According to harmonic transition-state theory on rev-vdW-DF2, Co(cyclo[CCHCHCHCH])* → Co* + cyclo[CCHCHCHCH]* on Al/Co-terminated CoAl(110) (remark: this method missed its lab check on barriers; the program warned about an electronic state; the saddle has no imaginary mode on a rigid slab) has a log10 of the backward rate constant in s⁻¹ (300 °C, per site at unit coverages) of 11.1.